Simulation summary

With derived from the study of a defect (r2SCAN, against HSE06's band edges), and from the study of self-trapping (r2SCAN, with the carrier's self-interaction removed), we obtain for an interstitial H atom in cubic Mo3 O12 Sc2 [Ia-3d, No. 230] an energy cost of replacing a hole with a proton of -1.91 eV. Calculations on LiHf2N3 [P-3m1] with r2SCAN yield a formation enthalpy of -1.72 eV atom⁻¹. With r2SCAN, we obtain for CaSb6O4(PO4)4 [P-1] a density of 4.71 g/cm^3, an energy relative to competing phases of 14 meV per atom and a cohesive energy (E_coh) of 4.86 eV atom⁻¹. Calculations on the (2 2 1) surface of cubic Ge1 Tc2 V1 [Fm-3m, No. 225] with r2SCAN+rVV10 yield an E_vac − EF of 4.34 eV. With r2SCAN, we obtain for a neutral vacant Zn site in tetragonal Cu2 Mg5 Te16 Zn10 [I-42m, No. 121] a change in net magnetic moment per vacancy of 0.00 Bohr magnetons. Calculations on orthorhombic Au1 B1 Ti2 [Cmcm, No. 63] with r2SCAN yield a compression modulus of 180 GPa. With r2SCAN+rVV10, we obtain for orthorhombic F1 Ir1 N6 [Pnma, No. 62] a total magnetic moment per atom of 0.00 μB/atom. With the study of doping limits (r2SCAN+rVV10, against HSE06's band edges), we obtain for CuAu-I ordered InGaAs2 [P-4m2, No. 115] a Fermi-level limit for hole doping, measured upward from the top of the valence band of -0.67 eV and an n-type Fermi-level pinning position below the conduction band edge of -0.77 eV. Calculations on Bi2MgSe4 [Imma] with r2SCAN yield a density of 6.58 g/cm^3, an energy relative to competing phases of 84 meV per atom and a cohesive energy (E_coh) of 2.99 eV atom⁻¹. With r2SCAN, we obtain for Zn4Ta2O9 [C2/c] a volume of 11.7 A^3/atom. With r2SCAN, we obtain for monoclinic Au7 In1 Ni1 [Cm, No. 8] a density of 16.72 g/cm^3, an energy relative to competing phases of 51 meV per atom, a cohesive energy (E_coh) of 3.46 eV atom⁻¹ and a DOS at EF of 0.34 per eV per atom. With an optimally tuned hybrid with spin-orbit coupling, we obtain for tetragonal Al2 Hg1 S4 [P-42c, No. 112] a calculated electronic band gap of 3.45 eV. Calculations on cubic B1 Mg2 Pd6 [Fm-3m, No. 225] (start: r²SCAN) with G0W0 from r2SCAN yield a G_0W_0(r²SCAN) QP spectral weight Z at the Fermi energy of 0.71, a G0W0 band narrowing at the Fermi level (r2SCAN starting point) of 12 % and a r2SCAN+G0W0 occupied QP bandwidth of 6.39 eV. With derived from a search for surface states (r2SCAN), we obtain for Sr2CaAl2As2P2 [C2/c] (remark: may differ on a face or cut of like energy) a fraction of the bulk semilocal band gap retained at the surface of 100 %. Calculations on Mn2InSbO6 [P1] (elements: metals) with r2SCAN+U yield a minimum site-exchange energy of two unlike atoms of 0.03 eV. With r2SCAN, we obtain for the (0 1 1) surface of orthorhombic Ba2 Pd3 [Cmce, No. 64] an E_surf of 0.73 J/m^2. Calculations on triclinic Ag7 As16 Be1 Cd1 In23 Se16 [P1, No. 1] with HSEsol yield a volume of 27.1 A^3/atom. With r2SCAN+rVV10, we obtain for cubic Ga2 Os3 Sb5 [I-43m, No. 217] a volume of 19.5 A^3/atom. Calculations on CsNb6O5(BO3)2 [P-3m1] with r2SCAN yield a density of 5.02 g/cm^3, an energy relative to competing phases of 123 meV per atom, a cohesive energy (E_coh) of 6.52 eV atom⁻¹ and a DOS at EF of 0.38 per eV per atom. Calculations on tetragonal La1 O6 Th1 Ti1 Tl1 [P4/nmm, No. 129] with r2SCAN yield an area-averaged γ of the equilibrium crystal shape (ECS) of 0.23 J/m^2, an area fraction of the dominant facet family in the Wulff shape of 78 %, a Wulff shape flatness of 8.17, an elongation of the equilibrium morphology of 1, a Wulff shape sphericity Ψ of 0.49 and a formation energy of a 5-nanometer particle of -3.245 eV atom⁻¹. With r2SCAN, we obtain for Mg2TaRu [P4/nmm] a compression modulus of 86 GPa. With r2SCAN, we obtain for hexagonal Pu2 Y1 [P6/mmm, No. 191] a formation enthalpy of -0.01 eV atom⁻¹. Calculations on monoclinic Ga2 O7 Si2 [C2/c, No. 15] with r2SCAN yield a density of 4.21 g/cm^3, an energy relative to competing phases of 27 meV per atom and a cohesive energy (E_coh) of 5.74 eV atom⁻¹. With G0W0 from r2SCAN (with r2SCAN's spin-orbit coupling added), we obtain for orthorhombic Ba1 Cd1 Mg1 Te3 [Cmcm, No. 63] a calculated smallest direct gap from G0W0 with spin-orbit coupling of 2.35 eV and a calculated offset of the smallest direct gap above the band gap in G0W0 with SOC of 0.25 eV. Calculations on the (11-20) surface of hexagonal Al3 Er1 Pt2 [P6/mmm, No. 191] with r2SCAN yield an E_surf of 1.74 J/m^2. With r2SCAN, we obtain for cubic Ni2 Pd1 [Fd-3m, No. 227] a total magnetic moment per atom of 0.53 μB/atom. With evGW0, we obtain for tetragonal Cl2 Cs3 I1 [P4/mmm, No. 123] a calculated electronic band gap of 6.72 eV. With r2SCAN+rVV10, we obtain for Na4CuSc2In3ZrS12 [P21/m] a shear modulus of 33 GPa and a Young modulus of 84 GPa. Calculations on the (1 1 0) surface of monoclinic Cu2 O2 Sr1 [C2/m, No. 12] with r2SCAN yield an E_surf of 0.68 J/m^2. Calculations on rosiaite-type CaSb2O6 with r2SCAN yield a total magnetic moment per atom of 0.00 μB/atom. With r2SCAN+rVV10, we obtain for cubic F3 In1 V1 [Pm-3m, No. 221] a DOS effective mass of electrons mde of 0.98 m₀, a minimum interband spacing to the next-higher band over near-edge electron states of 1.26 eV, a lightest principal electron mass of 0.42 m₀, a maximum directional electron effective mass of 0.42 m₀, an abs(Ec↑ − Ec↓) of 0.00 eV and an interband spacing to the next-higher band at the electron band edge of 1.47 eV. Calculations on the (311) surface of Na4InO [F-43m] with r2SCAN yield an E_surf of 0.23 J/m^2.